Task: estimate the r2SCAN meta-GGA result for MnPd5 in P-62m (remark: the magnetic order is undecided).
Answer: net moment 0.9 μB/atom